Computed values

formula	symmetry	case	method	remark	closest B···B contact [angstrom]	d_min(B–Co) [angstrom]	closest Co···Co contact [angstrom]
cobalt	P6₃/mmc	random distribution of interstitial boron, 12.0 per 100 host sites, ferromagnetic initial configuration	PBEsol	from only two cells; many defects may have changed form on relaxing; a cell changed shape, which a film might not allow	1.74	1.85	2.19